TiCoNiZn (F-43m, No. 216), neutral vacancy on the zinc sublattice, 32-atom cell
functional: DFT (LDA)
density of states N(E) averaged over approximately EF ± 0.4 eV: 0.741 states/eV per atom

NbMoRuC (P-6m2, No. 187)
functional: DFT-HSE06
density of states N(E) averaged over approximately EF ± 0.4 eV: 0.463 states/eV per atom

SrInP (Pnma, No. 62)
functional: DFT-r2SCAN
density of states N(E) averaged over approximately EF ± 0.4 eV: 0.172 states/eV per atom

Ba6Pt2PdAu (R3), neutral Pd interstitial, 30-atom cell
functional: DFT-PBEsol
density of states N(E) averaged over approximately EF ± 0.4 eV: 0.553 states/eV per atom

RbUCuS3 (Cmcm, No. 63)
functional: DFT-r2SCAN
density of states N(E) averaged over approximately EF ± 0.4 eV: 0.323 states/eV per atom
spin polarization P close to the Fermi level: 99.99 %
largest single-site spin moment (m_max): 1.934 μ_B

MoFeGa (P-62m, No. 189), neutral vacancy on the iron sublattice (next to 2 Fe, 6 Ga and 3 Mo), 27-atom cell
functional: DFT-PBEsol
density of states N(E) averaged over approximately EF ± 0.4 eV: 0.688 states/eV per atom
spin polarization P close to the Fermi level: 0.62 %
net spin magnetisation per cell: 1.455 μ_B
largest single-site spin moment (m_max): 0.516 μ_B

Mg5Si3 (I4/mcm, No. 140), substitutional lead on the silicon site (5-fold site), 16.7% Pb
functional: DFT (LDA)
density of states N(E) averaged over approximately EF ± 0.4 eV: 0.378 states/eV per atom

HfZr2TaN4 (P3m1, No. 156)
functional: MS-B86bl
density of states N(E) averaged over approximately EF ± 0.4 eV: 0.326 states/eV per atom

Ca2Rh3Pt (R-3m, No. 166)
functional: OFR2
density of states N(E) averaged over approximately EF ± 0.4 eV: 0.851 states/eV per atom

MoFe4 (I4/m, No. 87), neutral iron antisite on the molybdenum site, 25-atom cell
functional: OFR2
remark: doubtful
density of states N(E) averaged over approximately EF ± 0.4 eV: 0.678 states/eV per atom
spin polarization P close to the Fermi level: 10.31 %
net spin magnetisation per cell: 44.66 μ_B
largest single-site spin moment (m_max): 2.310 μ_B

La2CdHgSi2 (C2, No. 5)
functional: DFT-PBEsol
density of states N(E) averaged over approximately EF ± 0.4 eV: 0.602 states/eV per atom

Ru6Ta3Mo3Ni4 (Fmm2, No. 42)
functional: N12
density of states N(E) averaged over approximately EF ± 0.4 eV: 0.962 states/eV per atom